Al<sub>2</sub>InP<sub>3</sub> (P6<sub>3</sub>22, #182)
functional: PET-OMAD-S (machine-learned potential)
volume: 17.6 Å³ per atom

MgCdSnSe<sub>2</sub>S (Cm, #8)
functional: r2SCAN+D3(BJ)-ATM
volume: 22.5 Å³ per atom